Computed values

Cl4 Co1 K1 [I41/a] by r²SCAN+U → net magnetic moment 0.00 μB per atom
F8 Ge1 Sc2 [P4/nmm] by r²SCAN+rVV10 → shear modulus 17 GPa, Young's modulus 42 GPa
Cs1 O2 Sb1 [C2/c] by r²SCAN → density 4.94 g/cm³, cohesive energy 3.86 eV/atom
K2Pb2S3 [C2/c] by r²SCAN+rVV10 → density 4.44 g/cm³, cohesive energy 3.43 eV/atom
N6 Ta1 U2 W1 [P-1] by r²SCAN → density 12.87 g/cm³, cohesive energy 6.85 eV/atom, states at Fermi level 0.229 per eV per atom
NiMnTi2O6 [P1] by HSE → band gap by HSE06 2.69 eV
CaFe(CN)2 [R-3m] by HSE → band gap by HSE06 0.00 eV
CsFe2F6 [Imma] by r²SCAN+U → formation energy -2.76 eV per atom
Fe1 Mn1 P2 [Pmc21] by r²SCAN → formation energy -0.50 eV per atom
O1 Zr2 [Pnnm] by r²SCAN → net magnetic moment 0.00 μB per atom
Cu3 Gd1 Pt1 Zn1 [P-6m2] by r²SCAN → formation energy -0.42 eV per atom
F6 Ru1 Ti1 [R-3] by r²SCAN+rVV10 → density 4.43 g/cm³, energy above competing phases 68 meV/atom, cohesive energy 4.95 eV/atom
B2 Co6 U5 [P6/mmm] by r²SCAN → largest atomic moment 1.53 μB, magnetisation 0.13 T, size of the spin polarisation at Fermi level 46 %, lead of parallel spins over the best other order -48 meV per magnetic atom
Ba1 K2 Pt1 Se5 [P21/m], NM calculation by r²SCAN+rVV10 → calculated least direct gap 1.39 eV
Be2 C2 Ti1 [I4/mmm] by r²SCAN → shear modulus 182 GPa, Young's modulus 435 GPa
ordered Sr0.25Ca0.75S [Pm-3m] by HSEsol → calculated band gap 3.24 eV